First-principles data

[harmonic transition-state theory on RPBE//rev-vdW-DF2] CH3OH* → CH3* + OH* on CO/Ru(0001) (CO precoverage = 9.8 nm⁻²), lateral cell area: 1.02 nm² (remark: the barrier may be too high, as the path starts above the reactants' lowest state): log₁₀ of the forward rate constant kf (s⁻¹) at 200 °C = -7.3, log₁₀ of the forward rate constant kf (s⁻¹) at 300 °C = -3.5, log₁₀ of the forward rate constant kf (s⁻¹) at 400 °C = -0.8, log10 of the reverse rate coefficient in s⁻¹ per surface site at 300 °C, for unit coverages of the reacting species = -4.2, log10 of the reactive uptake coefficient at 300 °C, excluding site blocking by the layer = -22.2
[harmonic transition-state theory on rev-vdW-DF2] reaction Cu(P(CH3)3)(Cp)* → Cu(Cp)* + P(CH3)3* on Al-terminated θ-CuAl2(001) precovered with 6.0 C2H5 per nm², lateral cell area: 1.83 nm² (remark: this method missed its lab check on clean surfaces' barriers; the surface itself rearranges; it may split as it lands; the layer rearranges into a higher form than its reference, and a lower one may exist; the search may have missed a lower arrangement of the layer; getting through the layer probably has a higher barrier; may be too fast, as any rise to the separated fragments isn't counted): log₁₀ of the forward rate constant kf (s⁻¹) at 200 °C = -8.0, log₁₀ of the forward rate constant kf (s⁻¹) at 300 °C = -4.6, log₁₀ of the forward rate constant kf (s⁻¹) at 400 °C = -2.2
[harmonic transition-state theory on RPBE//rev-vdW-DF2] reaction AlI* → Al* + I* on Al-terminated D023-ZrAl3(110): log₁₀ of the forward rate constant kf (s⁻¹) at 200 °C = 9.8, log₁₀ of the forward rate constant kf (s⁻¹) at 300 °C = 10.2, log₁₀ of the forward rate constant kf (s⁻¹) at 400 °C = 10.6, log10 of the reverse rate coefficient in s⁻¹ per surface site at 300 °C, for unit coverages of the reacting species = 6.9, base-10 logarithm of the reactive sticking coefficient at 300 °C = 0.0
[harmonic transition-state theory on optB88-vdW//rev-vdW-DF2] dissociation step O2(a) → 2 O(a) over Ir(111) with an acac surface density of 3.1 nm⁻², 1.61 nm² cell, acac: acetylacetonate (remark: the same calculation in rev-vdW-DF2 missed its lab check on clean surfaces' barriers; the layer rearranges into a lower form than its reference; an adsorbed state may be short-lived; the layer has a lower arrangement that the search missed; counts from the reactant's rearranged layer; the search may have missed a lower arrangement of the layer): log₁₀ of the forward rate constant kf (s⁻¹) at 200 °C = 12.8, log₁₀ of the forward rate constant kf (s⁻¹) at 300 °C = 12.8, log₁₀ of the forward rate constant kf (s⁻¹) at 400 °C = 12.9
[harmonic transition-state theory on r2SCAN+rVV10//rev-vdW-DF2] reaction Ru(C6H6)(chd)* → Ru(C6H6)* + chd* on Al-terminated RuAl(100) precovered with 14.9 Al per nm², 1.61 nm² cell, chd: 1,3-cyclohexadiene (remark: the same calculation in rev-vdW-DF2 missed its lab check on clean surfaces' barriers; the barrier may be too high, as the path starts above the reactants' lowest state; the layer is metastable; no saddle, and the path may rise further; may be too fast, as any rise to the separated fragments isn't counted): log₁₀ of the forward rate constant kf (s⁻¹) at 200 °C = -20.3, log₁₀ of the forward rate constant kf (s⁻¹) at 300 °C = -14.4, log₁₀ of the forward rate constant kf (s⁻¹) at 400 °C = -10.3, base-10 logarithm of the reactive sticking coefficient at 300 °C = -24.9
[harmonic transition-state theory on optB88-vdW//rev-vdW-DF2] reaction AlH3(N(CH3)3)* → AlH2(N(CH3)3)* + H* on Al/Ni-terminated NiAl(110) precovered with 1.2 iPr-dad per nm², 1.64 nm² cell, iPr-dad: 1,4-diisopropyl-1,4-diazabutadiene (remark: the same calculation in rev-vdW-DF2 missed its lab check on clean surfaces' barriers; may be too fast, as any rise to the separated fragments isn't counted): log₁₀ of the forward rate constant kf (s⁻¹) at 200 °C = 12.5, log₁₀ of the forward rate constant kf (s⁻¹) at 300 °C = 12.7, log₁₀ of the forward rate constant kf (s⁻¹) at 400 °C = 12.8, log10 of the reactive uptake coefficient at 300 °C, excluding site blocking by the layer = 0.0
[harmonic transition-state theory on optB88-vdW//rev-vdW-DF2] dissociation of adsorbed CH3CH2CH2C into adsorbed CH3CH2CHC and H on Ni/Si-terminated NiSi(010) (b < a < c setting) (remark: the same calculation in rev-vdW-DF2 missed its lab check on barriers): log₁₀ of the forward rate constant kf (s⁻¹) at 200 °C = 7.1, log₁₀ of the forward rate constant kf (s⁻¹) at 300 °C = 8.1, log₁₀ of the forward rate constant kf (s⁻¹) at 400 °C = 8.8, log10 of the reverse rate coefficient in s⁻¹ per surface site at 300 °C, for unit coverages of the reacting species = 5.8
[harmonic transition-state theory on r2SCAN+rVV10//rev-vdW-DF2] Co(CO)3(NO)(a) → Co(CO)3(a) + NO(a) on Si-terminated CoSi2(111) with 2.7 adsorbed N(CH3)2 per nm², lateral cell area: 1.12 nm² (remark: the same calculation in rev-vdW-DF2 missed its lab check on clean surfaces' barriers; DFT didn't follow the whole path; may be too fast, as any rise to the separated fragments isn't counted): log₁₀ of the forward rate constant kf (s⁻¹) at 200 °C = 9.2, log₁₀ of the forward rate constant kf (s⁻¹) at 300 °C = 9.6, log₁₀ of the forward rate constant kf (s⁻¹) at 400 °C = 9.8
[harmonic transition-state theory on rev-vdW-DF2] reaction Rh(C2H4)2(acac)* → Rh(C2H4)2* + acac* on Rh(111) precovered with 5.1 C2H5 per nm², 1.57 nm² cell, acac: acetylacetonate (remark: this method missed its lab check on clean surfaces' barriers; DFT didn't follow the whole path; may be too fast, as any rise to the separated fragments isn't counted): log₁₀ of the forward rate constant kf (s⁻¹) at 200 °C = -14.8, log₁₀ of the forward rate constant kf (s⁻¹) at 300 °C = -9.9, log₁₀ of the forward rate constant kf (s⁻¹) at 400 °C = -6.5, log10 of the reactive uptake coefficient at 300 °C, excluding site blocking by the layer = -22.1
[harmonic transition-state theory on r2SCAN+rVV10//rev-vdW-DF2] the reaction SiHF2* → SiHF* + F* on Si-terminated HfSi(210) (axes b < c < a) (remark: the same calculation in rev-vdW-DF2 missed its lab check on barriers): log₁₀ of the forward rate constant kf (s⁻¹) at 200 °C = 9.2, log₁₀ of the forward rate constant kf (s⁻¹) at 300 °C = 9.8, log₁₀ of the forward rate constant kf (s⁻¹) at 400 °C = 10.3, log10 of the reverse rate coefficient in s⁻¹ per surface site at 300 °C, for unit coverages of the reacting species = 7.9
[harmonic transition-state theory on optB88-vdW//rev-vdW-DF2] surface reaction N2H4* → NH2NH* + H* over Mo(110) in the presence of 2.3 adsorbed acac groups per nm², 1.75 nm² cell, acac: acetylacetonate (remark: the same calculation in rev-vdW-DF2 missed its lab check on clean surfaces' barriers; the layer has a lower arrangement that the search missed): log₁₀ of the forward rate constant kf (s⁻¹) at 200 °C = 4.2, log₁₀ of the forward rate constant kf (s⁻¹) at 300 °C = 5.8, log₁₀ of the forward rate constant kf (s⁻¹) at 400 °C = 6.9, log10 of the reverse rate coefficient in s⁻¹ per surface site at 300 °C, for unit coverages of the reacting species = 0.0
[harmonic transition-state theory on optB88-vdW//rev-vdW-DF2] the reaction Al(CH2CHCH2)(CH3)2* → Al(CH2CHCH2)(CH3)* + CH3* on Al-terminated Ni2Al3(10-11) (remark: the same calculation in rev-vdW-DF2 missed its lab check on barriers): log₁₀ of the forward rate constant kf (s⁻¹) at 200 °C = 8.2, log₁₀ of the forward rate constant kf (s⁻¹) at 300 °C = 8.8, log₁₀ of the forward rate constant kf (s⁻¹) at 400 °C = 9.3, log10 of the reverse rate coefficient in s⁻¹ per surface site at 300 °C, for unit coverages of the reacting species = 5.5, base-10 logarithm of the reactive sticking coefficient at 300 °C = 0.0
[harmonic transition-state theory on rev-vdW-DF2] reaction TaCp2N* → TaCp2* + N* on N-terminated ε-TaN(10-11) (remark: this method missed its lab check on barriers; an adsorbate's ring lies on the surface, and has nearly left its metal; the saddle has no imaginary mode on a rigid slab; the barrier may be far too high, as the path may not begin at the reactant's lowest pose): log₁₀ of the forward rate constant kf (s⁻¹) at 200 °C = -3.9, log₁₀ of the forward rate constant kf (s⁻¹) at 300 °C = -1.1, log₁₀ of the forward rate constant kf (s⁻¹) at 400 °C = 0.8
[harmonic transition-state theory on RPBE//rev-vdW-DF2] Hf(HF)(NH)F3* formation from Hf(NH2)F4* on Hf/N-terminated HfN(100): log₁₀ of the forward rate constant kf (s⁻¹) at 200 °C = -12.5, log₁₀ of the forward rate constant kf (s⁻¹) at 300 °C = -7.9, log₁₀ of the forward rate constant kf (s⁻¹) at 400 °C = -4.7, log10 kr (s⁻¹) for the reverse reaction at 300 °C = 11.7
[harmonic transition-state theory on RPBE//rev-vdW-DF2] surface step Mo(CO)6* → Mo(CO)5* + CO* on Si-terminated tetragonal MoSi2(112) with a preadsorbed H coverage of 4.8 nm⁻², lateral cell area: 1.65 nm² (remark: may be too fast, as any rise to the separated fragments isn't counted; the reactant is unbound in this method, so this means little): log₁₀ of the forward rate constant kf (s⁻¹) at 200 °C = -5.2, log₁₀ of the forward rate constant kf (s⁻¹) at 300 °C = -2.4, log₁₀ of the forward rate constant kf (s⁻¹) at 400 °C = -0.4
[harmonic transition-state theory on rev-vdW-DF2] the reaction HCHO* → CH2* + O* on Si/Ti-terminated C54-TiSi2(131) (axes a < b < c) (remark: this method missed its lab check on barriers): log₁₀ of the forward rate constant kf (s⁻¹) at 200 °C = 5.4, log₁₀ of the forward rate constant kf (s⁻¹) at 300 °C = 6.8, log₁₀ of the forward rate constant kf (s⁻¹) at 400 °C = 7.7, log10 of the reverse rate coefficient in s⁻¹ per surface site at 300 °C, for unit coverages of the reacting species = -7.5, base-10 logarithm of the reactive sticking coefficient at 300 °C = 0.0